| formula | space group | theory | formation energy [eV per atom] |
|---|---|---|---|
| hexagonal lanthanum hafnium arsenide LaHf3As4 | P-6m2 | r2SCAN+rVV10 | -1.3 |